Crystal & Symmetry & Theory & Result \\
\hline
ordered ScTe$_{0.25}$Se$_{0.75}$ & No. 47 & r²SCAN & interband ε$_2$ at 0.5 eV 34; interband ε$_2$ at 0.75 eV 15; interband ε$_2$ at 1 eV 7.0; interband ε$_2$ at 1.25 eV 5.5; interband ε$_2$ at 1.5 eV 6.0; interband ε$_2$ at 2 eV 3.1 \\
Ba$_2$RhTaO$_6$ & No. 225 & r²SCAN & electron effective mass m$_n$* (density of states) 4.2 m0; conduction-band effective DOS at 300 K 2.2e+20 per cm³; energy separation to the next conduction band 0.00 eV; effective mass of a hole (m*$_h$) 2.4 m0; effective hole mass for density of states calculations 12 m0; valence band effective density of states N$_v$ at 300 K 1.1e+21 per cm³ \\
Cs$_4$CaPu$_3$O$_{12}$ & No. 229 & HSE & computed band-gap energy 1.87 eV \\
Li$_2$CuPdF$_6$ & No. 1 & HSE & computed minimum vertical gap between the valence and conduction bands 3.98 eV \\
Rb$_3$NaPbO$_4$ & No. 14 & r²SCAN & modulus of elasticity in shear 16.0 GPa; Young's modulus 41.5 GPa; Poisson ratio 0.30; mass per unit volume 4.84 g/cm3; bulk modulus under hydrostatic loading 33.7 GPa; universal anisotropic index 0.21 \\
U$_2$SeS & R-3m, No. 166 & r²SCAN & mean atomic volume 23.7 Å^3/atom \\
MgPd$_2$Al & No. 123 & r²SCAN & bulk modulus K 137 GPa \\
C$_{10}$H$_{11}$NO$_2$S & No. 2 & HSE & computed band-gap energy 3.40 eV \\
La$_2$FeN$_2$ & No. 139 & r²SCAN & average QTAIM atomic volume of La 20.4 Å3; average QTAIM atomic volume of Fe 17.9 Å3; average QTAIM atomic volume of N 14.7 Å3 \\
Fe$_{13}$Si$_2$ & No. 12 & r²SCAN & μ_Si -0.11 μB \\
KTl$_2$SbBr$_6$ & No. 146 & r2SCAN+rVV10 shifted to the HSE06 gap & long-wavelength refractive index 2.09; high-frequency dielectric constant 4.37; refractive index at 589 nm 2.20; zero-frequency electronic birefringence Δn(0) 0.039; birefringence value (Δn) at λ = 589 nm 0.041; Abbe number (ν$_d$) 12 \\
Zr6IrAu & I4/mmm & r²SCAN & interband ε$_2$ at 0.5 eV 92; interband ε$_2$ at 0.75 eV 74; interband ε$_2$ at 1 eV 50; interband ε$_2$ at 1.25 eV 40; interband ε$_2$ at 1.5 eV 39; interband ε$_2$ at 2 eV 25 \\